{"formula": "CsScO2", "sg": "P63/mmc", "xc": "DFT-PBEsol", "single-crystal elastic constant C13 [GPa]": 36.60, "single-crystal elastic constant C33 [GPa]": 203.7, "single-crystal elastic constant C44 [GPa]": 29.77, "Poisson's ratio from the Hill-averaged bulk and shear moduli": 0.277, "longitudinal sound speed in the polycrystalline material [km/s]": 5.618, "vt (polycrystal) [km/s]": 3.122}
{"formula": "AuIn", "sg": "P63/mmc", "xc": "DFT (LDA)", "density of states within about 0.2 eV of the Fermi energy [states/eV per atom]": 0.410, "mean Fermi velocity ⟨vF⟩ [10⁵ m/s]": 10.19}